DFT results

At the transition-state theory on optB88-vdW//r2SCAN+rVV10 level, HfCl4 adsorbed on noncrystalline SiO$_{2}$ with a surface Si-CH$_{3}$ concentration of 4.1 per nm² (1.45 nm² cell) (remark: not checked against measurements; one patch of a glass that a learned potential made; the slab may have a lower form) shows an activation energy of non-dissociative desorption at 250 °C (Arrhenius) of 0.88 eV, a log10(k$_{des}$/s⁻¹) for molecular desorption at 150 °C of 6.3, a log10(k$_{des}$/s⁻¹) for molecular desorption at 250 °C of 8.3, a log10(k$_{des}$/s⁻¹) for molecular desorption at 350 °C of 9.6 and a log10(k$_{des}$/s⁻¹) for molecular desorption at 450 °C of 10.6.